Simulation summary

Task: estimate the r²SCAN result for La3Ni7Ga4 (C2/m).
Answer: width of the photon-energy range with hyperbolic dispersion 0.00 eV and avg. Im ε$_{inter}$ for λ from 800 to 2500 nm 44

Task: estimate the r²SCAN result for MgScZr$_{2}$N$_{4}$ (Imma, #74).
Answer: width of the photon-energy range with hyperbolic dispersion 0.00 eV and avg. Im ε$_{inter}$ for λ from 800 to 2500 nm 0.81